First-principles data

## BiInGe2Te6 (R3), temperature: 900, bands: hse06, carriers: electrons, doping: 19
AMSET without the carriers' screening of phonons (r2SCAN's bands fitted to HSE06's, with spin-orbit coupling) results
polar optical phonon scattering rate of electrons in the pure crystal at 900 K: 183.6 per ps
AMSET-predicted Seebeck coefficient α at 900 K for 10¹⁹ cm⁻³ electron doping: -428 μV K⁻¹

## rhombohedral Sb (R-3m)
HSE06 with spin-orbit coupling results
E_inv (HSE06, negative for inverted bands): -1.67 eV
HSE06+SOC band gap: 0.00 eV
topological bandgap E_g,topo (HSE06): 0.00 eV

## barium yttrium zirconium nitride BaYZrN3 (C2/c)
HSEsol results
average volume per atom: 16.8 Å3/atom

## lithium scandium oxide LiScO2 (I4_1/amd)
a fit to the RPA's screening (on r2SCAN's bands) results
inverse screening length μ: 1.43 Å⁻¹

## AgCuSiTe3 (Cc), temperature: 600, bands: hse06, carriers: electrons, doping: 19
phonons at Γ and the response to a field (r2SCAN) results
static permittivity entered in the AMSET transport calculation: 13.0
ħω_po: 24 meV

## Sc10O6Se9(233) (P-1)
r2SCAN+rVV10 results
specific surface energy: 0.68 J/m²

## titanium ruthenium oxide TiRu3O8 (P2_1/c)
DFT (r2SCAN) results
magnetic moment per atom: 0.00 μB/atom

## cerium titanium nitride CeTiN2 (Pnma)
DFT (r2SCAN) results
remark: the magnetic order is undecided
energy of the lowest non-ferromagnetic order relative to the ferromagnetic state: 1 meV per magnetic atom

## lithium carbide LiC6 (R-3m)
DFT (r2SCAN) results
ρ(300 K) for 8 nm × 8 nm wire from r2SCAN: 11.4 μΩ·cm

## Y6Al2BC (Fm-3m), spin-orbit: if heavy
DFT (r2SCAN) results
logarithmic average phonon frequency ω_log in r2SCAN, including any spin-orbit correction: 16.0 meV
London magnetic penetration depth of the defect-free crystal (r2SCAN plus any SOC correction): 130 nm
clean-limit coherence length (r2SCAN, with any SOC correction): 88 nm
r2SCAN Fermi-surface spread of the superconducting gap Δ_k, including any spin-orbit correction: 58 %
electron–phonon coupling constant times mean square phonon energy (r2SCAN, including any spin–orbit correction): 444 meV²

## Cu2ZnTiSe4 (I-42m)
DFT (r2SCAN) results
magnetic moment per atom: 0.00 μB/atom

## Li2TiMoO6 (R3)
DFT (r2SCAN) results
magnetic moment per atom: 0.00 μB/atom

## InAlF6 (R-3)
DFT (r2SCAN) results
bulk modulus K: 30 GPa

## rubidium silver tantalum telluride RbAg2TaTe4 (Pna2_1)
hybrid DFT (HSE06) results
theoretical band gap: 1.97 eV

## Sc3SiSe2 (Immm)
DFT (r2SCAN) results
electrical resistivity at 300 K: 19.2 μΩ·cm

## HgAsP (Pna2_1)
r2SCAN+rVV10 results
magnetic moment per atom: 0.00 μB/atom

## Mg2FeGaAl2O8 (Imm2), temperature: 300
Boltzmann equation in r2SCAN+U results
average frequency-normalised phonon broadening at 300 K from r2SCAN+U Boltzmann transport calculations: 0.74 %
wave-like tunneling fraction of the lattice thermal conductivity at 300 K from the Boltzmann transport equation with r2SCAN+U: 1.63 %

## silver lead oxide Ag2PbO2 (C2/c)
hybrid DFT (HSE06) results
theoretical band gap: 2.47 eV

## ordered SiTe0.5S1.5 (P2_1)
r2SCAN+rVV10 results
max. principal κ_L (300 K, BTE, r2SCAN): 3.45 W/m-K

## MgHg2Te3 (Imm2)
DFT (r2SCAN) results
average volume per atom: 34.8 Å3/atom

## magnesium gallium nitride Mg3GaN (Pm-3m), spin-orbit: if heavy
DFT (r2SCAN) results
electrical resistivity due to phonon scattering at 300 K in the direction of highest conductivity (r²SCAN plus any spin-orbit coupling correction): 13.31 μΩ·cm
maximum-to-minimum directional resistivity ratio from r2SCAN with any spin-orbit coupling correction: 1.00
electrical resistivity due to phonon scattering at 77 K in the Ziman approximation, using r2SCAN with any correction for spin-orbit interaction: 1.64 μΩ·cm
d ln ρ_e-ph/dT at T = 300 K (r2SCAN, SOC-corrected where applicable): 0.395 % per K
electron transport relaxation time τ_tr at 300 K (Drude model, r2SCAN, incl. any SOC correction): 14.7 fs
Drude plasma energy at the r2SCAN level, with any correction for the spin-orbit interaction: 5.01 eV

## palladium vanadium selenide PdV2Se6 (C2/m)
DFT (r2SCAN) results
r2SCAN Fermi-surface spread of the superconducting gap Δ_k, including any spin-orbit correction: 84 %
London magnetic penetration depth of the defect-free crystal (r2SCAN plus any SOC correction): 143 nm
clean-limit coherence length (r2SCAN, with any SOC correction): 128 nm
electron–phonon coupling constant times mean square phonon energy (r2SCAN, including any spin–orbit correction): 161 meV²
logarithmic average phonon frequency ω_log in r2SCAN, including any spin-orbit correction: 9.9 meV

## neodymium cadmium sulfide Nd4Cd15S21 (P31m), gap: own, wavelength: 193, period: 100, width: 30, height: 150
r2SCAN with the gap of VASP's r2SCAN, with independent particles results
film n at 193 nm: 2.30
extinction coefficient κ of the film at a wavelength of 193 nm: 1.41

## Cs4CdGa12Bi6P4 (I-43m)
DFT (r2SCAN) results
ΔH_f: -0.32 eV per atom

## strontium vanadium tungsten oxide Sr2VWO6 (P4/mmm)
DFT (r2SCAN) results
G: 104 GPa
modulus of elasticity in tension: 261 GPa

## Ba2Mg3PbSb3 (P-3m1)
DFT (r2SCAN) results
theoretical band gap: 0.00 eV

## lithium silver titanium oxide LiAgTiO3 (R3c)
hybrid DFT (HSE06) results
average volume per atom: 11.0 Å3/atom

## rutile NbO2 (P42/mnm)
r2SCAN, from the optical spectrum results
ħω_p (Drude): 4.59 eV

## calcite-type GaBO3 (R-3c)
DFT (r2SCAN) results
direction-averaged CLTE at 300 K (full QHA with r2SCAN): 6.2 10⁻⁶/K
fraction of the positive contribution to thermal expansion canceled by modes with negative Grüneisen parameters at 300 K (r2SCAN): 0.00 %
r2SCAN lattice thermal conductivity to linear CTE ratio κ_L/α at 300 K: 2.84 MW/m

## magnesium cobalt aluminum oxide MgCoAlO4 (Imma)
r2SCAN+U results
density: 4.38 g/cc
energy relative to the most stable decomposition products: -4 meV atom⁻¹

## CuBe2O2F (R-3m), temperature: 300, grain: 20
r2SCAN+U results
r²SCAN+U Boltzmann transport lattice thermal conductivity κ_lat along [001] at 300 K: 60.40 W/m-K

## potassium zinc antimonide K2ZnSb (R3m)
DFT (r2SCAN) results
energy width of the hyperbolic regime: 0.39 eV
metric chroma (C*): 18
lightness in CIE L*a*b* colour space: 64
a* (redness/greenness): -11
CIE 1976 colour parameter b*: 15
minimum plasma energy over polarizations: 0.63 eV